We ran r2SCAN on Pd2HfIn in No. 123 and found that its permittivity at 633 nm (ε1) is -4.3 and its permittivity at 633 nm (ε2) is 18. When SrAl5 in P6/mmm is calculated with r2SCAN, the states at the Fermi level is 0.40 per eV per atom.